DFT results

We ran GGA-PBE on the (10-10) surface of MgTe [P6422] (10.3 Å film) and found that its conduction band minimum below the vacuum level is 3.70 eV.
When the orthorhombic Li2GeO3(110) surface [#36] (9.5 Å film) is calculated with HSE06@PBE, the conduction band minimum below the vacuum level is 2.09 eV.
We ran r2SCAN+rVV10 on a sheet of ZrSe3 [P21/m] (1 layer) and found that its conduction band minimum below the vacuum level is 4.78 eV.
When the monoclinic Sn2GeSeTe2(010) surface [#11] (4.3 Å film) is calculated with HSE06@PBE, the conduction band minimum below the vacuum level is 3.69 eV.
We ran DFT-LDA on the rhombohedral Li2NbBiO6(11-20) surface [#148] (7.9 Å film) and found that its conduction band minimum below the vacuum level is 6.46 eV.
When the orthorhombic Mg2CdZnO4(010) surface [#38] (8.0 Å film) is calculated with GGA-PBE, the conduction band minimum below the vacuum level is 4.76 eV.
We ran HSE06@PBE on the M'-YTaO4(010) surface [#13] (16.3 Å film) and found that its conduction band minimum below the vacuum level is 2.81 eV.
When the trigonal KAgIn2Se2(11-20) surface [#164] (4.1 Å film) is calculated with GGA-PBE, the conduction band minimum below the vacuum level is 3.37 eV.
We ran r2SCAN meta-GGA on the trirutile-type MgBi2O6(100) surface (4.9 Å film) and found that its conduction band minimum below the vacuum level is 6.98 eV.
We ran GGA-PBE on the trigonal MgCd2Te3(11-20) surface [#156] (4.6 Å film) and found that its conduction band minimum below the vacuum level is 3.36 eV.
We ran GGA-PBEsol on the rhombohedral TiSiC2(11-20) surface [#160] (6.3 Å film) and found that its conduction band minimum below the vacuum level is 3.54 eV.
We ran PBE+D3(BJ) on the rhombohedral CdZnSSe(11-20) surface [#160] (8.0 Å film) and found that its conduction band minimum below the vacuum level is 3.99 eV.